Computed values

## Al3Sc (space group Pm-3m), L12 structure, under a constant hydrostatic pressure of 8 GPa, in tension along [100], other stresses relaxed, stress and strain counted from the hydrostatic state
r²SCAN results
remark: not checked against measurements; in r2SCAN an instability sets in before the peak
ideal tensile strength (ITS, first local maximum in true stress): 26.9 GPa
engineering strain corresponding to the ideal tensile strength: 30 %

## hexagonal InN (space group P6_3mc, No. 186), wurtzite-type, stretched along [0001] with transverse and shear stresses relaxed to zero
GGA-PBEsol results
remark: the same calculation in r2SCAN missed its lab check
ideal tensile strength (ITS, first local maximum in true stress): 24.6 GPa